First-principles data

1. a shorted capacitor of polar (Pca21) Hf0.5Zr0.5O2 (001) between Rh(001) electrodes, 8 cation planes thick, ordered alloy, fcc Rh strained to fit the film, abrupt single-domain model, polarization counted from cubic fluorite: PBEsol with a finer k-mesh on r2SCAN+rVV10 geometries (remark: the same calculation in HSE06 missed its lab check; the electrode is strained by up to 6.2%; an electrode reconstructed) p-type Schottky barrier with polarisation pointing towards the interface 1.54 eV